{"compound": "a-HfO2 (6.7 OH/nm²)", "system": "surface Hf atom (bonded to 6 O, and to Cl of the adsorbate; 1.4 Å below the adsorbate-free surface's top heavy atom) beside intact adsorbed SiMe2Cl2, θ = 0.84 nm⁻²", "method": "PBEsol ΔSCF on r2SCAN+rVV10 geometries", "remark": "its lab check passed, but had no case like this; one small patch, and a learned potential made the glass; at best metastable, as a reacted form is lower; a bond of the surface opens; less sure for a transition metal in a compound", "core-level Hf 4f7/2 binding-energy shift (relative to the substrate's own line) [eV]": 0.64}
{"compound": "gaseous RhH(Me-amd)Br(CO)", "system": "Me-amd: N,N'-dimethylacetamidinate", "method": "ωB97X-D3(BJ)", "dipole moment [D]": 6.73}
{"compound": "amorphous InGaO_x (In/Ga = 1/5)", "system": "O atom (of a hydroxyl; neighbours Ga at 1.89 Å (which has 4 O), Ga at 1.91 Å (5 O); H at 0.972 Å; 0.97 Å from the defect) at interstitial H (charge -1; as a hydroxyl; nearest metals Ga at 2.5 Å, Ga at 2.6 Å, Ga at 2.8 Å, Ga at 3.0 Å and Ga at 3.2 Å)", "method": "HSE06 on r2SCAN geometries", "remark": "such values missed their lab check; a learned potential made the glass; metals trap two of the electrons, and in HSE06 such forms are almost never as stable as charge +1; includes a lasting rearrangement of the glass", "quadrupole coupling C_Q of ¹⁷O [MHz]": 7.15, "field-gradient asymmetry η": 0.79}
{"compound": "adsorbed HCOOH on Mo(110) with preadsorbed CO at 10.7 per nm²", "system": "lateral cell area: 1.12 nm²", "method": "rev-vdW-DF2", "remark": "this method missed its lab check on clean surfaces", "adsorption energy (negative if bound) [eV]": -0.72, "change in adsorption energy from the clean surface (positive if weaker) [eV]": 0.97}
{"compound": "amorphous InGaO_x (In/Ga = 2/1)", "system": "O atom (bonded to 3 In and 1 Ga at 2.07 to 2.30 Å), pristine, quenched model 5", "method": "LAK on r2SCAN geometries", "remark": "such values missed their lab check; a learned potential made the glass", "quadrupole coupling C_Q of ¹⁷O [MHz]": 2.49}
{"compound": "gaseous Cr(CO)4(NH3)", "system": "name: amminetetracarbonylchromium", "method": "ωB97M-V//ωB97X-D3(BJ)", "Cr 3d share of the extra electron's orbital in the relaxed anion [%]": 38, "C 2p share of the extra electron's orbital in the relaxed anion [%]": 34, "O 2p share of the extra electron's orbital in the relaxed anion [%]": 14, "share of the extra electron's orbital in the relaxed anion that lies outside the free atoms' occupied shells [%]": 7, "root-mean-square radius of the extra electron's orbital in the relaxed anion [Å]": 1.9}
{"compound": "gas-phase reaction GeH3OCH3 + CH3OH → GeH2(OCH3)2 + H2", "method": "ωB97X-D3(BJ)", "reaction entropy at 298 K and 1 bar [J/(mol K)]": -45.5, "zero-point contribution to the reaction enthalpy [kJ/mol]": -16.7}
{"compound": "amorphous mixed oxide of indium, gallium and zinc in the atomic proportions 2:1:2", "system": "In atom (bonded to 5 O; 3.65 Å from the defect) at an O vacancy with one H 3.2 Å away (charge -1; as H on metal; the missing O was bonded to 1 In, 1 Ga and 2 Zn; the metals nearest to the vacant site are Ga at 1.5 Å, In at 1.9 Å, Zn at 2.2 Å, In at 3.0 Å and In at 3.6 Å)", "method": "LAK on r2SCAN geometries", "remark": "such values missed their lab check, which had only other elements; a learned potential made the glass; metals trap two of the electrons, and in HSE06 such forms are almost never as stable as charge +1", "quadrupole coupling C_Q of ¹¹⁵In [MHz]": 254}
{"compound": "wurtzite AlN", "space_group": "P63mc", "system": "B on Al's site next to Ca on Al's site, charge 0, spin 1/2, about Cs symmetry, nucleus: Al with 4 N at 1.88 to 1.90 Å, 4.59 Å from the atom with the most spin, mean of 2 alike", "method": "r2SCAN on HSE06 geometries", "quadrupole coupling eQVzz/h of ²⁷Al [MHz]": 0.99, "net spin on the atom (in its Voronoi cell) [electrons]": 0.004}
{"compound": "am-Al2O3 with 7.2 F per nm² of surface", "system": "ligand transfer F* + Si(CH3)3(NMe2) → NMe2* + SiF(CH3)3, which hands NMe2 to a top Al atom (originally bonded to 2 O and 2 F), A = 1.11 nm² per surface cell", "method": "r2SCAN+rVV10", "remark": "one patch of a glass that a learned potential made; the surface is metastable, as it has a lower form", "N-Al distance at the transition state (a bond that the reaction forms) [Å]": 1.86, "Si-F distance at the transition state (a bond that the reaction forms) [Å]": 1.78, "Si-N distance at the transition state (a bond that the reaction breaks) [Å]": 2.42, "F-Al distance at the transition state (a bond that the reaction breaks) [Å]": 1.91, "lower bound on the transition state's imaginary frequency [cm-1]": 79}
{"compound": "ScAl", "space_group": "#221", "system": "Hf_{Al}, rich limits from the elemental reference phases or the onset of spontaneous vacancy formation, neglecting secondary compound phases", "method": "RPBE on r2SCAN geometries", "remark": "not checked against measurements", "solution energy (Sc-rich, Hf from bulk Hf) [eV]": -0.11, "solution energy (Al-rich, Hf from bulk Hf) [eV]": 0.76}
{"compound": "Si dangling bond (backed by three Si) with added H near the interface of HfO2/SiO2 on Si(001)", "system": "bottom interface Si(001)/SiO2, no. 4, 0.7 Å on the Si side", "method": "DFT-HSE06", "remark": "one site in one model; shallow levels aren't counted; a lower structure may be missing", "stable charge across the gap of Si [e]": 0.00}
{"compound": "interstitially incorporated Li in amorphous Ti38B25N37", "system": "geometry-optimized from the largest cavities, site average", "method": "DFT-r2SCAN", "remark": "a learned potential made the glass", "Bader charge of Li (at the easiest hop's saddle) [e]": 0.86, "Bader volume of Li (at the easiest hop's saddle) [Å³]": 3.0, "magnetic moment of Li (at the easiest hop's saddle) [μB]": 0, "distance from Li to its nearest atom (at the easiest hop's saddle) [Å]": 1.92}
{"compound": "surface step ZrBr4* + AlH3* → AlH3Br* + ZrBr3* at the Al-terminated (110) facet of D0_23-type ZrAl3", "method": "RPBE//rev-vdW-DF2", "remark": "the barrier may be too low, as DFT didn't follow the whole path; a much lower path may exist", "activation barrier from the separately adsorbed reactants [eV]": 1.48}
{"compound": "Ag", "space_group": "#225", "system": "diffusion of interstitial N, rate-limiting transition state for 3D diffusion, N adjacent to 4 Ag", "method": "DFT-r2SCAN", "remark": "rough, from a coarse k-mesh", "relaxation volume [Å³]": 11.0}
{"compound": "clean Rh(111)", "system": "ordered monolayer of the phosphonic acid C12H24F3O3P (R-PO(OH)2 → RPO3H* + ½ H2, R = 12,12,12-trifluorododecyl), molecules packed at 4.02 per nm², 1 to a cell", "method": "BEEF-vdW on rev-vdW-DF2 geometries", "remark": "not checked against measurements", "reaction energy per molecule (from the uncoated surface and the gas, negative if favourable) [eV]": -1.78, "work function of the uncoated surface [eV]": 5.37}
{"compound": "Ge", "system": "S_{Ge}–In_{Ge} complex, at the measured lattice, charge +1, atom: Ge with 3 Ge at 2.45 to 2.47 Å and 1 S at 2.47 Å, 2.5 Å from the defect", "method": "HSE06 ΔSCF on r2SCAN geometries", "remark": "such values missed their lab check; one k-point can split like atoms by about 0.3 eV; less sure, as charge may have moved towards the hole", "core-level Ge 2p binding-energy shift (relative to the perfect crystal) [eV]": 0.95}
{"compound": "a CuInP2S6-type monolayer of CuYP2Se6", "system": "relaxed from a polar start, dipole pointing up", "method": "PBEsol with spin-orbit coupling", "remark": "not checked against measurements; another form is lower than the polar one", "valence band maximum relative to the vacuum above (at Γ) [eV]": -5.486, "conduction band minimum relative to the vacuum above (at K) [eV]": -4.237}
{"compound": "wz-Al0.67Sc0.33N alloyed with As at an anion fraction of 8.33%", "system": "0 GPa, Al32Sc16N44As4 quasirandom supercell, single configuration", "method": "DFT-r2SCAN", "longitudinal sound speed along c at open circuit [km/s]": 8.78}
{"compound": "clean Ta(110)", "system": "ordered monolayer of the alkyne C14H26 (R-C≡CH → RCC* + ½ H2, R = dodecyl), molecules packed at 3.72 per nm², 2 to a cell", "method": "optB88-vdW on rev-vdW-DF2 geometries", "remark": "not checked against measurements", "reaction energy per molecule (from the uncoated surface and the gas, negative if favourable) [eV]": -5.16}
{"compound": "SnCl4 adsorbate on Si(111) with a complete Si–H termination layer", "system": "molecularly adsorbed at 0.87 per nm²", "method": "r2SCAN+rVV10", "net Bader charge on the adsorbate [e]": -0.02, "vacuum level shift on adsorption [eV]": 0.08}
{"compound": "Ti2N", "space_group": "#136", "system": "diffusion of interstitial Br, highest saddle point on the [001] migration path, Br adjacent to 6 Ti and 6 N", "method": "DFT-r2SCAN", "shortest Br-Ti distance [Å]": 2.30, "shortest Br-N distance [Å]": 2.65, "distance of Br from the nearest ideal Ti site [Å]": 1.78, "length of Br's hop [Å]": 1.51}
{"compound": "H transfer from adsorbed CH2NH2 to the Ni/Si-terminated NiSi(010) surface (unit cell with b < a < c) to give CHNH2* and H*", "method": "r2SCAN+rVV10//rev-vdW-DF2", "remark": "the same calculation in rev-vdW-DF2 missed its lab check", "activation barrier from the adsorbed reactant [eV]": 1.56}
{"compound": "amorphous In-Ga-Zn oxide (In:Ga:Zn = 10:1:1)", "system": "In atom (bonded to 5 O; 3.18 Å from the defect) at interstitial H (charge -1; as a hydroxyl; nearest metals In at 2.5 Å, In at 2.7 Å, In at 2.8 Å, Ga at 2.8 Å and Ga at 2.9 Å)", "method": "HSE06 on r2SCAN geometries", "remark": "such values missed their lab check, which had only other elements; a learned potential made the glass; it may ionize in a larger cell; metals trap two of the electrons, and in HSE06 such forms are almost never as stable as charge +1", "quadrupole coupling C_Q of ¹¹⁵In [MHz]": -233}
{"compound": "rhombohedral LaAlO3", "space_group": "R-3c", "system": "Hf on Al's site next to interstitial H, charge 0, C1 symmetry, atom: the defect's H, with 1 Hf, 3 O and 2 La as neighbours", "method": "DFT-r2SCAN", "on-site force constant (stiffest axis, with all other atoms held) [eV/Å²]": 9.76, "on-site force constant (middle axis, with all other atoms held) [eV/Å²]": 7.67, "on-site force constant (softest axis, with all other atoms held) [eV/Å²]": 5.27, "harmonic zero-point energy with H less that with D [meV]": 76}
{"compound": "trivalent Si center back-bonded to two N atoms and one O atom near the Si(001)/Si4O5N2 interface", "system": "1.9 Å into the amorphous Si4O5N2 from interface 1, total charge 0, reaction: Si-F + H2O → Si-OH + HF", "method": "DFT-r2SCAN", "remark": "one path at one site in one model; not checked against measurements", "forward barrier [eV]": 1.96, "reverse barrier [eV]": 1.67, "reaction energy (final less initial state) [eV]": 0.29}
{"compound": "Si2H6* → 2 SiH3* over Si-terminated Mo3Si(110) bearing 3.0 CO per nm²", "system": "lateral cell area: 1.35 nm²", "method": "optB88-vdW//rev-vdW-DF2", "remark": "the same calculation in rev-vdW-DF2 missed its lab check on clean surfaces' barriers; an adsorbate has partly split", "activation barrier from the adsorbed reactant [eV]": 0.13}
{"compound": "wurtzite-structured Al0.67Sc0.33N(0001) thin film with ruthenium (0001) top and bottom electrodes shorted together", "system": "8 cation planes thick, ordered alloy with zigzag chains of the rarer cation, hcp Ru strained to fit the film, abrupt single-domain model, with 1 N added for each outermost cation at its top interface, polarized toward the top interface", "method": "PBEsol on r2SCAN+rVV10 geometries", "remark": "the same calculation in HSE06 missed its lab check", "electron barrier (interface that the polarization points away from) [eV]": 1.24, "electron barrier (interface that the polarization points toward) [eV]": 1.65, "hole barrier (interface that the polarization points away from) [eV]": 1.65, "hole barrier (interface that the polarization points toward) [eV]": 1.24}
{"compound": "layered hexagonal (held flat) AlN with Be on 12.5% of the cation sites and Ge on 12.5% of the cation sites", "system": "stress-free, one quasi-random Al36Be6Ge6N48 cell", "method": "r2SCAN+rVV10", "remark": "not checked against measurements", "energy relative to the wurtzite phase [meV per formula unit]": 291.9}
{"compound": "the reaction CHNH2* → CNH2* + H* on Al/Cu-terminated η2-CuAl(001) (axes b < c < a)", "method": "rev-vdW-DF2", "remark": "this method missed its lab check", "activation barrier from the adsorbed reactant [eV]": 1.51}
{"compound": "RuO2", "space_group": "#136", "system": "N_{i}, lowest-energy site, kick-out configuration with N on the O site, N coordinated by 1 O, host O displaced from lattice sites", "method": "DFT-r2SCAN", "remark": "run without spin, though r2SCAN would give the crystal moments", "shortest N-O distance [Å]": 1.30, "distance of N from the nearest ideal O site (a vacated one) [Å]": 0.33}
{"compound": "GaAs", "system": "W_{Ga}, charge +1, spin 1, about Td symmetry, nucleus: Ga with 4 As at 2.45 to 2.46 Å, 8.01 Å from the atom with the most spin, mean of 12 alike", "method": "DFT-HSE06", "remark": "the isotropic part lacks core polarization", "principal ⁶⁹Ga hyperfine value (smallest in size) [MHz]": 1.95, "principal ⁶⁹Ga hyperfine value (middle in size) [MHz]": 1.96, "principal ⁶⁹Ga hyperfine value (largest in size) [MHz]": 2.34}